DFT results

| Crystal | Symmetry | System | Functional | Remark | Result |
|---|---|---|---|---|---|
| SiO2 on the polar faces of GaN | - | Ga atom (bonded to 1 H at 1.88 Å and 4 N at 1.97 to 2.00 Å; bonded to the added H; 4.0 Å into the GaN from the interface at the N face (000-1) of GaN) at interstitial H (charge -1; 4.6 Å into the GaN from the interface at the N face (000-1) of GaN) in a stack | PBEsol ΔSCF on HSE06 geometries | atoms' shifts narrowly missed their lab check; one small model of the interface | ΔBE(Ga 2p) vs. the interior average of defect-free GaN -0.58 eV; initial-state contribution to the Ga 2p core-level shift relative to the mean line position inside defect-free GaN -0.59 eV; screening part of ΔBE(Ga 2p) vs. avg. BE inside defect-free GaN 0.01 eV |
| In-Ga-Zn oxide (amorphous, 1:3:2 metal atomic ratio) | - | Ga atom (neighbours O at 1.84, 1.84 and 1.84 Å; H at 1.64 Å; nearest metal Zn at 2.97 Å; 1.64 Å from the defect) at an O vacancy holding two H (charge 0; as two H on metals; the missing O was bonded to 2 In, 1 Ga and 1 Zn; nearest metals In at 1.6 Å, Ga at 1.8 Å, Zn at 2.7 Å, In at 3.3 Å and Ga at 3.8 Å) | r²SCAN ΔSCF | not checked against measurements; a learned potential made the glass; the structure isn't a minimum in HSE06; includes a lasting rearrangement of the glass | Ga 2p chemical shift in binding energy, referenced to the average of all Ga sites in the defect-free film -0.11 eV |
| amorphous InGaZnO$_4$ with a low mass density of 4.75 g cm⁻³ | - | Ga atom (neighbours O at 1.79, 1.82, 1.85 and 1.95 Å; nearest metal Zn at 3.12 Å), defect-free, quenched sample 4 | LAK ΔSCF on r²SCAN geometries | not checked against measurements; a learned potential made the glass | Ga 2p chemical shift in binding energy, referenced to the average of all Ga sites in the defect-free film 0.24 eV |
| In-Ga-Zn oxide (amorphous, 1:3:6 metal atomic ratio) | - | Ga atom (neighbours O at 1.79, 1.79, 1.85 and 1.93 Å; nearest metal Zn at 2.84 Å), defect-free, quenched sample 2 | LAK ΔSCF on r²SCAN geometries | not checked against measurements; a learned potential made the glass | Ga 2p chemical shift in binding energy, referenced to the average of all Ga sites in the defect-free film 0.03 eV |
| In-Ga-Zn oxide (amorphous, 3:1:2 metal atomic ratio) | - | Ga atom (neighbours O at 1.82, 1.83 and 1.86 Å; H at 1.73 Å; nearest metal Zn at 2.99 Å; 1.73 Å from the defect) at an O vacancy holding one H (charge -1; as H on metal; the missing O was bonded to 1 In, 1 Ga and 2 Zn; nearest metals Zn at 1.9 Å, Ga at 1.9 Å, Zn at 2.4 Å, In at 3.2 Å and Ga at 3.4 Å) | r²SCAN ΔSCF | not checked against measurements; a learned potential made the glass; it may ionize in a larger cell; metals trap two of the electrons, and in HSE06 such forms are almost never as stable as charge +1; without the cell's charged background, about 0.2 eV higher per unit of positive charge | Ga 2p chemical shift in binding energy, referenced to the average of all Ga sites in the defect-free film 0.53 eV |
| In-Ga-Zn oxide (amorphous, 2:1:1 metal atomic ratio) | - | Ga atom (with a share of the trapped electrons; neighbours O at 1.89, 2.01 and 2.06 Å; nearest metal Ga at 2.63 Å; 1.43 Å from the defect) at an O vacancy (charge 0; the missing O was bonded to 2 Ga and 1 Zn; nearest metals Ga at 1.4 Å, Ga at 1.5 Å, Zn at 2.1 Å, Ga at 2.8 Å and Ga at 3.7 Å) | LAK ΔSCF on r²SCAN geometries | not checked against measurements; a learned potential made the glass | Ga 2p chemical shift in binding energy, referenced to the average of all Ga sites in the defect-free film -0.03 eV |
| amorphous In-Ga-Zn oxide (In:Ga:Zn = 1:4:1) | - | Ga atom (with a share of the trapped electrons; neighbours O at 1.90, 1.91 and 1.98 Å; nearest metal Ga at 2.67 Å; 1.31 Å from the defect) at an O vacancy (charge 0; the missing O was bonded to 1 In and 2 Ga; nearest metals Ga at 1.3 Å, Ga at 1.7 Å, In at 2.5 Å, Ga at 3.1 Å and Ga at 3.4 Å) | HSE06 ΔSCF on r²SCAN geometries | not checked against measurements; a learned potential made the glass | Ga 2p chemical shift in binding energy, referenced to the average of all Ga sites in the defect-free film -0.07 eV |
| amorphous In-Ga oxide (In:Ga = 1:1) | - | Ga atom (neighbours O at 1.82, 1.82 and 1.97 Å; H at 1.54 Å; nearest metal Ga at 2.91 Å; 1.54 Å from the defect) at an O vacancy holding two H (charge 0; as two H on metals; the missing O was bonded to 1 In and 2 Ga; nearest metals Ga at 1.9 Å, Ga at 2.0 Å, In at 2.2 Å, In at 3.5 Å and Ga at 3.7 Å) | LAK ΔSCF on r²SCAN geometries | not checked against measurements; a learned potential made the glass | Ga 2p chemical shift in binding energy, referenced to the average of all Ga sites in the defect-free film 0.03 eV |
| amorphous Ga2O3 | - | Ga atom (with a share of the trapped electrons; neighbours O at 1.89, 1.95 and 1.96 Å; nearest metal Ga at 2.42 Å; 3.6 Å from the defect) at interstitial H (charge -1; as a hydroxyl; nearest metals Ga at 2.6 Å, Ga at 2.6 Å, Ga at 2.8 Å, Ga at 2.9 Å and Ga at 3.1 Å) | LAK ΔSCF on r²SCAN geometries | not checked against measurements; a learned potential made the glass; metals trap two of the electrons, and in HSE06 such forms are almost never as stable as charge +1; includes a lasting rearrangement of the glass; without the cell's charged background, about 0.2 eV higher per unit of positive charge | Ga 2p chemical shift in binding energy, referenced to the average of all Ga sites in the defect-free film -0.88 eV |
| hexagonal GaN | - | P at the N position (P$_{N}$), charge 0, atom: Ga with 3 N at 1.94 Å and 1 P at 2.20 Å, 2.2 Å from the defect | r²SCAN ΔSCF | such values missed their lab check, which had only other elements | ΔBE(Ga 2p) vs. defect-free bulk -0.14 eV; Ga 2p initial-state CLS vs. defect-free bulk 0.10 eV; ΔE$_B$(Ga 2p) due to final-state effects (vs. the pristine host) -0.24 eV |
| zinc blende GaP | F$\bar{4}$3m, #216 | P-site vacancy (V$_{P}$), charge +1, atom: Ga with 3 P at 2.31 Å, 2.7 Å from the defect | r²SCAN ΔSCF | such values missed their lab check, which had only other elements | ΔBE(Ga 2p) vs. defect-free bulk 0.68 eV; Ga 2p initial-state CLS vs. defect-free bulk 0.85 eV; ΔE$_B$(Ga 2p) due to final-state effects (vs. the pristine host) -0.17 eV |
| In-Ga-Zn oxide (amorphous, 2:2:1 metal atomic ratio) | - | Ga atom (neighbours O at 1.86, 1.87, 1.89 and 1.91 Å; nearest metal Ga at 2.85 Å; 2.8 Å from the defect) at interstitial H (charge +1; as a hydroxyl; nearest metals Ga at 2.4 Å, Zn at 2.5 Å, Ga at 2.5 Å, Ga at 2.8 Å and In at 2.9 Å) | r²SCAN ΔSCF | not checked against measurements; a learned potential made the glass; includes a lasting rearrangement of the glass; without the cell's charged background, about 0.2 eV higher per unit of positive charge | Ga 2p chemical shift in binding energy, referenced to the average of all Ga sites in the defect-free film -0.11 eV |
| non-crystalline Ga-Zn oxide of metal composition Ga:Zn = 2:1 | - | Ga atom (with a share of the trapped electrons; neighbours O at 1.91, 1.92 and 1.94 Å; nearest metal Ga at 2.40 Å; 2.02 Å from the defect) at an O vacancy holding one H (charge -1; as H on metal; the missing O was bonded to 2 Ga and 1 Zn; nearest metals Ga at 1.3 Å, Ga at 2.0 Å, Zn at 2.1 Å, Ga at 3.1 Å and Ga at 3.3 Å) | r²SCAN ΔSCF | not checked against measurements; a learned potential made the glass; metals trap two of the electrons, and in HSE06 such forms are almost never as stable as charge +1; without the cell's charged background, about 0.2 eV higher per unit of positive charge | Ga 2p chemical shift in binding energy, referenced to the average of all Ga sites in the defect-free film -0.20 eV |
| zinc blende GaAs | - | W at an interstitial site (W$_{i}$), charge 0, atom: Ga with 4 As at 2.41 to 2.50 Å and 1 W at 2.56 Å, 2.6 Å from the defect | r²SCAN ΔSCF | such values missed their lab check, which had only other elements; one k-point can split like atoms by about 0.3 eV | ΔBE(Ga 2p) vs. defect-free bulk -0.20 eV; Ga 2p initial-state CLS vs. defect-free bulk -0.09 eV; ΔE$_B$(Ga 2p) due to final-state effects (vs. the pristine host) -0.11 eV |
| In-Ga-Zn oxide (amorphous, 4:2:3 metal atomic ratio) | - | Ga atom (neighbours O at 1.82, 1.83, 1.91 and 1.99 Å; nearest metal Zn at 2.89 Å; 2.32 Å from the defect) at an O vacancy (charge +2; the missing O was bonded to 2 In, 1 Ga and 1 Zn; nearest metals In at 2.0 Å, Zn at 2.3 Å, Ga at 2.3 Å, In at 2.7 Å and In at 3.4 Å) | HSE06 ΔSCF on r²SCAN geometries | not checked against measurements; a learned potential made the glass; the structure isn't a minimum in HSE06; without the cell's charged background, about 0.2 eV higher per unit of positive charge | Ga 2p chemical shift in binding energy, referenced to the average of all Ga sites in the defect-free film 0.50 eV |
| In-Ga-Zn oxide (amorphous, 2:3:1 metal atomic ratio) | - | Ga atom (neighbours O at 1.92, 1.97, 2.00, 2.00 and 2.05 Å; H at 1.78 Å; nearest metal In at 3.01 Å; 1.78 Å from the defect) at interstitial H (charge -1; as H on metal; nearest metals Ga at 1.8 Å, In at 2.0 Å, Ga at 2.8 Å, Ga at 3.0 Å and Ga at 3.2 Å) | r²SCAN ΔSCF | not checked against measurements; a learned potential made the glass; usually not the lowest form at this charge; without the cell's charged background, about 0.2 eV higher per unit of positive charge | Ga 2p chemical shift in binding energy, referenced to the average of all Ga sites in the defect-free film -0.26 eV |
| amorphous In-Ga-Zn oxide (In:Ga:Zn = 1:1:2) | - | Ga atom (with a share of the trapped electrons; neighbours O at 1.85, 1.90 and 1.93 Å; nearest metal Ga at 2.47 Å; 1.4 Å from the defect) at an O vacancy (charge 0; the missing O was bonded to 2 Ga and 1 Zn; nearest metals Ga at 1.4 Å, Ga at 1.4 Å, Zn at 2.1 Å, In at 3.1 Å and Zn at 3.2 Å) | LAK ΔSCF on r²SCAN geometries | not checked against measurements; a learned potential made the glass | Ga 2p chemical shift in binding energy, referenced to the average of all Ga sites in the defect-free film -0.48 eV |
| amorphous Al$_2$O$_3$ film on a β-Ga$_2$O$_3$($\bar{2}$01) substrate | - | Ga atom (bonded to 4 O at 1.77 to 2.08 Å; 5.0 Å from the defect's centre; 0.2 Å into the β-Ga2O3 from the interface) at an O vacancy with added H (charge +3; 4.6 Å into the β-Ga2O3 from the interface) in a stack | PBEsol ΔSCF on HSE06 geometries | atoms' shifts narrowly missed their lab check; one small model of the interface; the glass has partly ordered; includes a wider rearrangement of the stack; atoms move off their sites; the passivant doesn't stay bonded at the defect | core-level Ga 2p binding-energy shift (relative to the mean line inside the β-Ga2O3 without the defect) 0.97 eV; initial-state part of the Ga 2p shift (relative to the mean line inside the β-Ga2O3 without the defect) 1.12 eV; final-state (screening) part of the Ga 2p shift (relative to the mean line inside the β-Ga2O3 without the defect) -0.15 eV |
| bixbyite In$_2$O$_3$ | - | Ga at the In position paired with an O-site vacancy (Ga$_{In}$–V$_{O}$), charge +2, on the In site with 6 O at 2.13 to 2.23 Å, atom: Ga with 5 O at 1.88 to 2.09 Å, part of the defect | PBEsol ΔSCF on r²SCAN geometries | such values missed their lab check, which had only other elements | ΔE$_B$(Ga 2p) relative to Ga_In (q = 0) 0.78 eV |
| In-Ga-Zn oxide (amorphous, 1:1:4 metal atomic ratio) | - | Ga atom (with a share of the trapped electrons; neighbours O at 2.01, 2.03 and 2.05 Å; nearest metal Zn at 2.62 Å; 1.45 Å from the defect) at an O vacancy (charge 0; the missing O was bonded to 1 In, 1 Ga and 1 Zn; nearest metals Ga at 1.4 Å, Zn at 1.5 Å, In at 2.8 Å, Ga at 3.3 Å and Zn at 3.5 Å) | r²SCAN ΔSCF | not checked against measurements; a learned potential made the glass | Ga 2p chemical shift in binding energy, referenced to the average of all Ga sites in the defect-free film -0.38 eV |
| non-crystalline Ga-Zn oxide of metal composition Ga:Zn = 1:1 | - | Ga atom (neighbours O at 1.84, 1.86 and 1.87 Å; H at 1.57 Å; nearest metal Ga at 2.97 Å; 1.57 Å from the defect) at an O vacancy holding one H (charge -1; as H on metal; the missing O was bonded to 3 Ga; nearest metals Ga at 1.8 Å, Ga at 1.9 Å, Ga at 2.3 Å, Zn at 3.1 Å and Zn at 3.2 Å) | LAK ΔSCF on r²SCAN geometries | not checked against measurements; a learned potential made the glass; metals trap two of the electrons, and in HSE06 such forms are almost never as stable as charge +1; without the cell's charged background, about 0.2 eV higher per unit of positive charge | Ga 2p chemical shift in binding energy, referenced to the average of all Ga sites in the defect-free film -0.10 eV |
| In-Ga-Zn oxide (amorphous, 1:2:1 metal atomic ratio) | - | Ga atom (neighbours O at 1.83, 1.83, 1.84 and 1.89 Å; nearest metal Ga at 2.83 Å), defect-free, quenched sample 2 | HSE06 ΔSCF on r²SCAN geometries | not checked against measurements; a learned potential made the glass | Ga 2p chemical shift in binding energy, referenced to the average of all Ga sites in the defect-free film 0.10 eV |
| In-Ga-Zn oxide (amorphous, 5:1:3 metal atomic ratio) | - | random atom, defect-free | HSE06 ΔSCF on r²SCAN geometries | not checked against measurements; a learned potential made the glass | Ga 2p core-level shift (CLS) averaged over 8 sites and referenced to the mean Ga binding energy in the defect-free film -0.04 eV; lowest Ga 2p core-level shift among 8 sites, relative to the mean Ga 2p binding energy of the defect-free film -0.53 eV; maximum ΔE$_B$(Ga 2p) over 8 sites, referenced to the mean for Ga in the defect-free film 0.35 eV; 1σ spread of the Ga 2p core-level binding-energy shift over 8 sites 0.29 eV; In 3d core-level shift (CLS) averaged over 8 sites and referenced to the mean In binding energy in the defect-free film -0.05 eV; lowest In 3d core-level shift among 8 sites, relative to the mean In 3d binding energy of the defect-free film -0.25 eV |
| Al$_2$O$_3$ film on a cation-terminated (001) In$_{0.5}$Ga$_{0.5}$As substrate | - | Ga atom (bonded to 3 As at 2.38 to 2.44 Å; 3.2 Å from the defect's centre; 3.9 Å into the In0.5Ga0.5As from the interface) at an As vacancy (charge +1; 1.9 Å into the In0.5Ga0.5As from the interface) in a stack | r²SCAN ΔSCF on HSE06 geometries | atoms' shifts narrowly missed their lab check; one small model of the interface; the alloy is an ordered stand-in | Ga 2p binding energy shift with respect to the same atom without the defect 0.46 eV |
| amorphous In-Ga oxide (In:Ga = 1:5) | - | Ga atom (with a share of the trapped electrons; neighbours O at 1.91, 1.94, 2.05 and 2.14 Å; nearest metal In at 2.64 Å; 1.76 Å from the defect) at an O vacancy (charge 0; the missing O was bonded to 1 In and 2 Ga; nearest metals In at 1.5 Å, Ga at 1.8 Å, Ga at 2.5 Å, Ga at 3.4 Å and Ga at 3.7 Å) | r²SCAN ΔSCF | not checked against measurements; a learned potential made the glass | Ga 2p chemical shift in binding energy, referenced to the average of all Ga sites in the defect-free film -0.29 eV |